Cu (111), bare, HfCl4 adsorbed on a full inhibitor layer of 1-hexene (bound by BuCHCH2 → C6H11* + ½ H2; 2.7 per nm²), lateral cell area 1.48 nm², under 10 Pa of gas
functional: transition-state theory on rev-vdW-DF2//r2SCAN+rVV10
remark: not checked against measurements; with estimated vibrations
log10 of the equilibrium site occupancy (fraction of sites) by the intact molecule at 250 °C, neglecting reactions: -8.5

methylated amorphous SiO2 (a model of SiOCH), with 2.8 Si-CH3 and 1.4 OH per nm², bis(N,N'-diisopropylacetamidinato)manganese adsorbed, 1.45 nm² cell, gas at 10 Pa
functional: transition-state theory on r2SCAN+rVV10
remark: not checked against measurements; one patch of a glass that a learned potential made; the slab may have a lower form
log10 of the equilibrium site occupancy (fraction of sites) by the intact molecule at 250 °C, neglecting reactions: -6.3

non-crystalline HfO₂ with an areal fluorine density of 6.7 atoms nm⁻², bis(ethylcyclopentadienyl)ruthenium adsorbed on a full inhibitor layer of aniline (bound by aniline → aniline*; 3.3 per nm²), less one molecule per cell,, lateral cell area 1.19 nm², under 10 Pa of gas
functional: transition-state theory on optB88-vdW//r2SCAN+rVV10
remark: not checked against measurements; one patch of a glass that a learned potential made; the slab has a lower form; with estimated vibrations
log10 of the equilibrium site occupancy (fraction of sites) by the intact molecule at 250 °C, neglecting reactions: -2.0

W (110), bare, (cyclopentadienyl)tris(dimethylamido)zirconium adsorbed on a full inhibitor layer of butanethiol (bound by BuSH → C4H9S* + ½ H2; 6.1 per nm²), less one molecule per cell,, lateral cell area 1.48 nm², under 10 Pa of gas
functional: transition-state theory on rev-vdW-DF2//r2SCAN+rVV10
remark: not checked against measurements; the reference layer relaxed to a lower form; with estimated vibrations
log10 of the equilibrium site occupancy (fraction of sites) by the intact molecule at 250 °C, neglecting reactions: -10.7